{"compound": "MoSSe", "system": "sheet", "method": "DFT-r2SCAN", "remark": "doubtful", "ionization potential [eV]": 5.45}
{"compound": "Ga6Te3Se2S", "system": "sheet, +6% uniaxial strain along a shortest lattice vector", "method": "PBE+D3(BJ)", "remark": "doubtful", "ionization potential [eV]": 5.48}
{"compound": "BiAsSe2Te", "system": "sheet", "method": "RPBE", "remark": "doubtful", "ionization potential [eV]": 5.58}
{"compound": "Sn2SO", "system": "sheet, under an in-plane biaxial strain of +2%", "method": "DFT-PBEsol", "remark": "doubtful", "ionization potential [eV]": 5.24}
{"compound": "ordered MoS1.5Se0.5", "system": "sheet, under an in-plane biaxial strain of +0.5%", "method": "DFT-HSE06", "remark": "doubtful", "ionization potential [eV]": 6.41}
{"compound": "NiClI", "system": "sheet, under an in-plane biaxial strain of +2.4%", "method": "DFT-HSE06", "remark": "doubtful", "ionization potential [eV]": 5.93}
{"compound": "GeSb2Te4", "system": "sheet", "method": "DFT (LDA)", "remark": "doubtful", "ionization potential [eV]": 4.77}
{"compound": "GaTe", "system": "sheet", "method": "DFT-PBEsol", "ionization potential [eV]": 5.36}
{"compound": "SnTiS4", "system": "sheet, under an in-plane biaxial strain of +2.4%", "method": "PW91", "ionization potential [eV]": 6.64}
{"compound": "BiSb3Se2Te4", "system": "sheet", "method": "DFT-PBEsol", "ionization potential [eV]": 5.03}
{"compound": "ScBi2SbTe6", "system": "sheet", "method": "DFT-r2SCAN", "remark": "doubtful", "ionization potential [eV]": 5.70}
{"compound": "GeS", "system": "sheet", "method": "DFT-PBE", "ionization potential [eV]": 5.05}
{"compound": "ZrSnS4", "system": "sheet", "method": "DFT-PBE", "ionization potential [eV]": 6.54}
{"compound": "BiSbTe3", "system": "sheet", "method": "DFT-PBEsol", "ionization potential [eV]": 5.10}
{"compound": "HfS2", "system": "sheet, uniaxial strain εxx = +2%, x ∥ shortest lattice vector", "method": "RPBE", "ionization potential [eV]": 6.42}
{"compound": "ordered GeSe0.5Te0.5", "system": "sheet, uniaxially strained in-plane by -2%, normal to a shortest lattice vector", "method": "r2SCAN+rVV10", "ionization potential [eV]": 4.33}
{"compound": "PbSe", "system": "sheet", "method": "DFT-PBE", "ionization potential [eV]": 4.50}
{"compound": "GaS", "system": "sheet", "method": "PBE+D3", "ionization potential [eV]": 6.28}
{"compound": "CuCl", "system": "sheet", "method": "rSCAN", "ionization potential [eV]": 5.83}
{"compound": "In2Ga2SSe3", "system": "sheet", "method": "DFT-PBEsol", "remark": "doubtful", "ionization potential [eV]": 5.98}
{"compound": "SnAsSe3", "system": "sheet, uniaxially strained in-plane by +2.4%, normal to a shortest lattice vector", "method": "DFT-r2SCAN", "ionization potential [eV]": 5.28}
{"compound": "GaSe", "system": "sheet", "method": "PBE+D3", "ionization potential [eV]": 5.83}
{"compound": "BiSnSbS4", "system": "sheet", "method": "DFT-HSE06", "remark": "doubtful", "ionization potential [eV]": 5.99}
{"compound": "ordered MoSe0.5Te1.5", "system": "sheet, uniaxially strained in-plane by +0.5%, normal to a shortest lattice vector", "method": "optB88-vdW", "remark": "doubtful", "ionization potential [eV]": 5.06}
{"compound": "PtS2", "system": "sheet", "method": "HSEsol", "ionization potential [eV]": 7.06}
{"compound": "Sc2SnSe4", "system": "sheet", "method": "DFT-PBE", "remark": "doubtful", "ionization potential [eV]": 5.90}
{"compound": "BN", "system": "sheet", "method": "r2SCAN+D4", "ionization potential [eV]": 6.04}
{"compound": "TiS2", "system": "sheet, at the lattice parameters of SnS2", "method": "PW91", "ionization potential [eV]": 6.48}
{"compound": "ordered GaSe0.5S0.5", "system": "sheet", "method": "HSE06@PBE", "remark": "doubtful", "ionization potential [eV]": 6.65}
{"compound": "NiCl2", "system": "sheet", "method": "DFT-HSE06", "ionization potential [eV]": 7.97}
{"compound": "NbSeSCl2", "system": "sheet", "method": "PBE0@PBE", "ionization potential [eV]": 5.93}
{"compound": "GeBiSbTe4", "system": "sheet, uniaxial strain εxx = -1.5%, x ∥ shortest lattice vector", "method": "HSE06@PBE", "remark": "doubtful", "ionization potential [eV]": 4.60}